DFT results

With r2SCAN with HSE06 band edges, we obtain for the Mg(In) defect in orthorhombic perovskite praseodymium indate (Δμ at the growth limit of lowest defect ΔHf) an E_form at the VBM (q = +1) of 1.24 eV, an E_form at the VBM (q = 0) of 1.51 eV and an E_form at the VBM (q = -1) of 2.13 eV.

Calculations on the Seᵢ defect in ordered Mg₀.₅Zn₀.₅Se (P3m1) with r2SCAN+rVV10 with HSE06 band edges yield an E(2+/+) - E_VBM of 0.23 eV, an E_CBM - E(2+/+) of 2.54 eV, an E(+/0) - E_VBM of 0.56 eV, an E_CBM - E(+/0) of 2.22 eV, an E(0/2−) - E_VBM of 2.60 eV and an E_CBM - E(0/2−) of 0.18 eV.